Calculated properties

crystal; space group; method; result
NaGaH3; P2_1/c; r²SCAN; "effective electron mass at 7° to the a direction 0.52 m0; electron effective mass along [010] 0.65 m0; me* at 7° from the ab-plane normal 4.8 m0"
La4AlSi3; Pmm2; r²SCAN; "avg. Bader charge (La) 1.20 e; avg. Bader charge (Al) -0.19 e; avg. Bader charge (Si) -1.53 e"
K4OIBr; I4mm; r2SCAN+rVV10; V/N 32.0 Å³/atom
SrFeTeO6; C2; r2SCAN+U; "Curie temperature 14 K; mean-field transition temperature TMF 23 K; θCW 23 K; spin-wave bandwidth 5.3 meV; magnon stiffness constant D 7.7 meV Å²; exchange stiffness 0.10 pJ/m"
RaPb3Cl8; Pm-3m; r2SCAN+rVV10; splitting of the top two valence bands 0.00 eV
C9H9NO2; P-1; r2SCAN+rVV10; "n-type DOS effective mass 4.4 m0; electron effective density of states (Nc) at 300 K 2.3e+20 cm^-3; E_CB2 − E_CB1 0.06 eV; hole mass 19 m0; m*_DOS,h 16 m0; 300 K effective density of valence-band states NV 1.5e+21 cm^-3"
MgFeCr4O8; Cm; HSE06; calculated electronic band gap 2.81 eV
AgGe2SbTe4; Fmm2; HSE06; "calculated direct gap Eg^dir 0.39 eV; calculated Eg (with SOC) 0.10 eV; calculated direct gap Eg,dir with spin-orbit coupling included 0.28 eV"
Na3ScCr2O6; C2/m; r2SCAN+U; electron effective mass m* 4.70 m0
K2SnF4; Fdd2; r2SCAN shifted to the HSE06 gap; "direct optical absorption onset E_onset at 1 μm⁻¹ 4.89 eV; calculated absorption onset relative to the band gap 0.48 eV; direct optical absorption onset E_onset at 10 μm⁻¹ 5.02 eV; α_direct at λ = 589 nm 0.00 per μm; limiting efficiency of a 0.5-micrometre-thick solar cell based on the direct absorption spectrum 0.0 %"
ZrNbTe3; C2/m; r2SCAN+rVV10; "absorption cross section per unit volume of a small sphere in water from 400 to 700 nm 8.4 μm²/μm³; absorption cross section per unit volume of a small sphere in water from 700 to 1350 nm 3.2 μm²/μm³"
Y2Pt2In3; C2/m; r²SCAN; "real part of the dielectric function at 633 nm -4.8; dielectric loss factor ε″ at 633 nm wavelength 17"
La2Au4Ge3Sb; P-4m2; r²SCAN; "La 5d orbital occupancy per atom 2.1; centroid of the occupied La 5d PDOS (EF = 0) -2.70 eV; La 4f orbital occupancy per atom 0.2; centroid of the occupied La 4f PDOS (EF = 0) -1.87 eV; Au 5d orbital occupancy per atom 9.6; centroid of the occupied Au 5d PDOS (EF = 0) -5.25 eV"
Rb2SiSeS2; C2/m; r2SCAN+SOC; "SOC-induced valence-band spin splitting 0.00 meV; valence-band spin-splitting coefficient α 0.00 eV Å; spin splitting ΔCB 0.00 meV; linear spin-splitting coefficient of the conduction band 0.00 eV Å"
Fe7Ge4; P-6m2; r²SCAN; total magnetic moment per atom 1.48 μB/atom
Nb2Fe3Co; R-3m; r²SCAN; "C11 291 GPa; C12 108 GPa; C13 119 GPa; C33 324 GPa; C44 89.9 GPa; C14 11.4 GPa"